r2SCAN run on SmNiSb in F4̄3m, no. 216 finished: density of states effective mass for electrons = 2.9 m0, effective density of states for electrons at T = 300 K = 1.2e+20 per cm³, energy offset of the second conduction band from the first = 2.26 eV, effective mass (holes) = 0.35 m0, m_dh* = 1.1 m0, effective density of states in the valence band at 300 K = 2.8e+19 per cm³
r2SCAN run on Ba₂HCl₂F in P4/nmm, no. 129 finished: density of states effective mass for electrons = 0.73 m0, effective density of states for electrons at T = 300 K = 1.6e+19 per cm³, energy offset of the second conduction band from the first = 0.46 eV, effective mass (holes) = 7.4 m0, m_dh* = 12 m0, effective density of states in the valence band at 300 K = 1.1e+21 per cm³